1. a-HfO$_2$ (6.7 F/nm²), N atom (bonded to 2 C and Si, and to Hf of the surface; one of 2 alike) of intact adsorbed SiMe2(NMe2)2, coverage = 0.84/nm2: r2SCAN ΔSCF on r2SCAN+rVV10 geometries (remark: not checked against measurements; one small patch, and a learned potential made the glass; the surface is metastable, as it has a lower form) N 1s CLS (ref.: N bonded to 2 C and 1 Si in BDMADMS gas) 1.58 eV, N 1s core-level shift in the initial-state approximation, referenced to N bonded to 2 C and Si in gaseous Me2Si(NMe2)2 2.84 eV, screening contribution to ΔBE(N 1s) relative to N bonded to 2 C and Si in gaseous (CH3)2Si[N(CH3)2]2 -1.26 eV